DFT results

Q: What does hybrid DFT (HSE06) give for VNi in Pm-3m?
A: The ΔH_f is -0.21 eV atom⁻¹.

Q: What does PET-MAD-S 1.6 (machine-learned potential) give for tetragonal ordered Hf0.5Ti0.5Rh3 in P4/mmm (ε_biax = +2.4% in the (001) plane, all other strains zero)?
A: The E(ε) − E(0) is 24.82 meV per atom and the avg. in-plane stress (+ = tension) is 10.93 GPa.

Q: What does DFT (r2SCAN) give for monoclinic Ti2HfYN4 in P2/m?
A: The avg. NN distance at the Y site (6 neighbors) is 2.330 Å.

Q: What does DFT-PBEsol give for cubic Cu3MnTe4 in P-43m?
A: The K_0 is 25 GPa.